Within r2SCAN+rVV10, Ba₂Te₃ in P-1 (T = 300 K) is found to have a median mean free path Λ of thermal energy carriers of 13 nm, a thermal-conductivity-weighted median phonon group velocity of 1.6 km/s and a median lifetime of heat-carrying phonons of 7.0 ps.
IrP2O7 in P-1 (at 600 K) was studied in r²SCAN, where its lattice thermal conductivity κ_L equals 3.3 W m⁻¹ K⁻¹, its isotopically pure κ_ph equals 3.3 W m⁻¹ K⁻¹, its lattice thermal conductivity κ_L for 100 nm grains equals 2.6 W m⁻¹ K⁻¹, its lattice component of thermal diffusivity equals 1.2 mm²/s, its ρc_v equals 2.80 MJ/(m³ K) and its heat-capacity-weighted mean anharmonic linewidth relative to frequency (%) equals 3.3.
NdPdAs in P6₃/mmc was studied in HSE, where its intrinsic Seebeck coefficient along the a axis at 300 K equals -4 uV/K, its intrinsic Seebeck coefficient along the a axis at 600 K equals 1 uV/K, its intrinsic Seebeck coefficient along the a axis at 900 K equals 7 uV/K, its intrinsic Seebeck coefficient along the c axis at 300 K equals -59 uV/K, its intrinsic Seebeck coefficient along the c axis at 600 K equals -97 uV/K and its intrinsic Seebeck coefficient along the c axis at 900 K equals -115 uV/K.
ZnMn2GaO6 in P1 was studied in r2SCAN+U (remark: without LO-TO splitting), where its highest phonon wavenumber at q = 0 (without LO–TO splitting) equals 657 cm-1.